Computed values

Task: estimate the DFT (r2SCAN) result for the 155Gd Mössbauer spectrum of GdLuO3 (Pnma).
Answer: isomer shift against a source in SmPd3 (Gd) 0.52 mm/s, quadrupole coupling (Gd) -9.38 mm/s, field gradient Vzz (Gd) -21.3 ×10²¹ V/m² and field gradient's asymmetry (Gd) 0.72

Q: What does DFT (r2SCAN) give for Gd-155 Moessbauer spectrometry of tetragonal GdCu$_{2}$O$_{4}$ (I4$_{1}$/a)?
A: The isomer shift against a source in SmPd3 (Gd) is 0.52 mm/s, the quadrupole coupling (Gd) is 1.32 mm/s, the field gradient Vzz (Gd) is 3.00 ×10²¹ V/m² and the field gradient's asymmetry (Gd) is 0.39.

Q: What does DFT (r2SCAN) give for Gd-155 Moessbauer spectrometry of hexagonal RaGdSi$_{4}$N$_{7}$ (P6$_{3}$mc)?
A: The isomer shift against a source in SmPd3 (Gd) is 0.38 mm/s, the quadrupole coupling (Gd) is -1.54 mm/s, the field gradient Vzz (Gd) is -3.49 ×10²¹ V/m² and the field gradient's asymmetry (Gd) is 0.00.

Task: estimate the DFT (r2SCAN) result for Gd-155 Moessbauer spectrometry of tetragonal GdLuHg$_{2}$ (P4/mmm).
Answer: isomer shift against a source in SmPd3 (Gd) 0.39 mm/s, quadrupole coupling (Gd) -0.94 mm/s, field gradient Vzz (Gd) -2.13 ×10²¹ V/m² and field gradient's asymmetry (Gd) 0.00

Q: What does DFT (r2SCAN) give for Gd-155 Moessbauer spectrometry of tetragonal Li$_{2}$LaGdF$_{8}$ (I-4)?
A: The isomer shift against a source in SmPd3 (Gd) is 0.61 mm/s, the quadrupole coupling (Gd) is -2.57 mm/s, the field gradient Vzz (Gd) is -5.84 ×10²¹ V/m² and the field gradient's asymmetry (Gd) is 0.00.

Q: What does DFT (r2SCAN) give for the 155Gd Mössbauer spectrum of Gd2YCuAl3Si2 (Amm2)?
A: The isomer shift against a source in SmPd3 (Gd) is 0.44 mm/s, the quadrupole coupling (Gd) is 2.64 mm/s, the field gradient Vzz (Gd) is 5.99 ×10²¹ V/m² and the field gradient's asymmetry (Gd) is 0.35.

Task: estimate the r²SCAN+rVV10 result for the 155Gd Mössbauer spectrum of FrGdS4 (P4/nbm).
Answer: isomer shift against a source in SmPd3 (Gd) 0.57 mm/s, quadrupole coupling (Gd) 1.74 mm/s, field gradient Vzz (Gd) 3.96 ×10²¹ V/m² and field gradient's asymmetry (Gd) 0.00

Q: What does r²SCAN+rVV10 give for the 155Gd Mössbauer spectrum of Gd2ZnSb4 (P-4m2)?
A: The isomer shift against a source in SmPd3 (Gd) is 0.64 mm/s, the quadrupole coupling (Gd) is 2.32 mm/s, the field gradient Vzz (Gd) is 5.26 ×10²¹ V/m² and the field gradient's asymmetry (Gd) is 0.96.

Task: estimate the DFT (r2SCAN) result for Gd-155 Moessbauer spectrometry of hexagonal Gd$_{3}$CuSnS$_{7}$ (P6$_{3}$).
Answer: isomer shift against a source in SmPd3 (Gd) 0.59 mm/s, quadrupole coupling (Gd) -4.61 mm/s, field gradient Vzz (Gd) -10.5 ×10²¹ V/m² and field gradient's asymmetry (Gd) 0.36

Q: What does DFT (r2SCAN) give for the 155Gd Mössbauer spectrum of Gd2W3O12 (Pbcn)?
A: The isomer shift against a source in SmPd3 (Gd) is 0.54 mm/s, the quadrupole coupling (Gd) is 1.91 mm/s, the field gradient Vzz (Gd) is 4.34 ×10²¹ V/m² and the field gradient's asymmetry (Gd) is 0.27.

Task: estimate the DFT (r2SCAN) result for Gd-155 Moessbauer spectrometry of hexagonal ordered GdBeGe$_{0.5}$Si$_{0.5}$ (P-6m2).
Answer: isomer shift against a source in SmPd3 (Gd) 0.52 mm/s, quadrupole coupling (Gd) 0.33 mm/s, field gradient Vzz (Gd) 0.75 ×10²¹ V/m² and field gradient's asymmetry (Gd) 0.00

Q: What does DFT (r2SCAN) give for the 155Gd Mössbauer spectrum of Gd2YMg3Rh2Cu (Amm2)?
A: The isomer shift against a source in SmPd3 (Gd) is 0.17 mm/s, the quadrupole coupling (Gd) is 2.72 mm/s, the field gradient Vzz (Gd) is 6.17 ×10²¹ V/m² and the field gradient's asymmetry (Gd) is 0.71.

Q: What does DFT (r2SCAN) give for the 155Gd Mössbauer spectrum of Sr2GdCu2RuO8 (P4/mmm)?
A: The isomer shift against a source in SmPd3 (Gd) is 0.56 mm/s, the quadrupole coupling (Gd) is -2.56 mm/s, the field gradient Vzz (Gd) is -5.81 ×10²¹ V/m² and the field gradient's asymmetry (Gd) is 0.00.

Task: estimate the r²SCAN+rVV10 result for the 155Gd Mössbauer spectrum of Ca3GdSb3 (Cc).
Answer: isomer shift against a source in SmPd3 (Gd) 0.50 mm/s, quadrupole coupling (Gd) -1.55 mm/s, field gradient Vzz (Gd) -3.53 ×10²¹ V/m² and field gradient's asymmetry (Gd) 0.37

Q: What does DFT (r2SCAN) give for the 155Gd Mössbauer spectrum of GdAsO3 (P21/c)?
A: The isomer shift against a source in SmPd3 (Gd) is 0.62 mm/s, the quadrupole coupling (Gd) is 4.31 mm/s, the field gradient Vzz (Gd) is 9.80 ×10²¹ V/m² and the field gradient's asymmetry (Gd) is 0.72.

Task: estimate the DFT (r2SCAN) result for Gd-155 Moessbauer spectrometry of triclinic La$_{2}$GdAuO$_{6}$ (P-1).
Answer: isomer shift against a source in SmPd3 (Gd) 0.56 mm/s, quadrupole coupling (Gd) 12.51 mm/s, field gradient Vzz (Gd) 28.4 ×10²¹ V/m² and field gradient's asymmetry (Gd) 0.20